Al(CH3)3Cl_ads + MoO2Cl_ads → Al(CH3)2Cl_ads + MoO2(CH3)Cl_ads over Mo(110) | optB88-vdW//rev-vdW-DF2 (remark: the same calculation in rev-vdW-DF2 missed its lab check; a pose with a barely broken bond is lower; a lower minimum lies just before the saddle; only an estimate, as no saddle converged; further bonds break past the saddle) | activation barrier from the separately adsorbed reactants 0.52 eV
the reaction Ru(dmbd)* + O* → Ru(CH3C(CH)C(CH2)CH3)* + OH* on Ru(10-15), dmbd: 2,3-dimethylbutadiene | rev-vdW-DF2 (remark: this method missed its lab check) | activation barrier from the separately adsorbed reactants 1.53 eV